First-principles data

We ran scalar-relativistic LDA on an isolated neutral I–Bi atom pair (lowest state found, referenced to the free atoms) (remark: not checked against measurements; lacks spin-orbit coupling, which matters here) and found that its interatomic potential energy U(r) at r = 2 Å is 4.556 eV, its interatomic potential energy U(r) at r = 2.2 Å is -0.150 eV, its interatomic potential energy U(r) at r = 2.4 Å is -2.257 eV and its interatomic potential energy U(r) at r = 2.6 Å is -3.026 eV.
When the reaction of HF2⁻ with the SiGe oxide model cluster GeF3-OSiH3 in water that breaks the Ge–O bond (1 M etchant, 3 more waters treated explicitly, associative channel, distinct from the lowest-lying path found) is calculated with LC-ωPBE-D3(BJ)/SMD//B3LYP-D4 (remark: this method missed its lab check; rough, as a constrained structure stands in for a saddle), the Gibbs free energy barrier at 25 °C (largest rise from the reactants or any preceding minimum) is 44.7 kJ/mol.
We ran rev-vdW-DF2 on the reaction CH3CNHCH3* → CH3CNHCH2* + H* on Ni/Si-terminated NiSi(111) (remark: this method missed its lab check) and found that its forward activation barrier from the adsorbed reactant is 1.60 eV.
When the reaction SiMe3(NMe2) → SiC5H15N(H)* (in which the surface's O-H bond parts, with what it took from the surface in brackets; SiMe3(NMe2) = (dimethylamino)trimethylsilane) on amorphous WO3 with 4.1 OH per nm² (a model of tungsten's native oxide) (1.46 nm² cell) is calculated with ωB97M-V//r2SCAN+rVV10 (remark: not checked against measurements; one patch of a glass that a learned potential made), the ΔE_rxn (separated reactants → adsorbed products) is -1.69 eV.
We ran r2SCAN-D4//PBE0-D3(BJ) on the gas-phase reaction cyclo[C(CH2CH3)CH2CH2CH2CH] → cyclo[C(CH2CH3)CHCH2CHCH] + H2 (remark: the same calculation in ωB97M-V missed its lab check on main-group barriers) and found that its single-step activation enthalpy at 298 K is 221.5 kJ/mol.
When the NH2⁻ + Se(NH2) fragmentation channel in DEA to gaseous Se(NH2)2 is calculated with CCSD(T)//ωB97X-D3(BJ) (remark: not checked against measurements), the thermochemical onset at 0 K is 1.61 eV.
We ran LAK on r2SCAN geometries on an In atom (bonded to 5 O; to 6 O without the defect; 2.39 Å from the defect) at an O vacancy (charge 0; the missing O was bonded to 2 In and 2 Zn; nearest metals Zn at 1.6 Å, In at 1.7 Å, In at 2.4 Å, Zn at 2.4 Å and Zn at 3.7 Å) in amorphous In-Ga-Zn oxide (In:Ga:Zn = 2:1:3) (remark: such values missed their lab check, which had only other elements; a learned potential made the glass) and found that its ¹¹⁵In quadrupolar coupling constant C_Q is -137 MHz.
When an N atom (bonded to 2 H and N, and to Cu of the surface; one of 2 alike) of intact adsorbed N2H4 on Cu(111) (clean surface) (θ = 1.14 nm⁻²) is calculated with PBEsol ΔSCF on r2SCAN+rVV10 geometries (remark: not checked against measurements), the N 1s CLS (reference: N bonded to 2 H and N in N2H4 gas, adsorbate-free surface WF added) is -0.17 eV.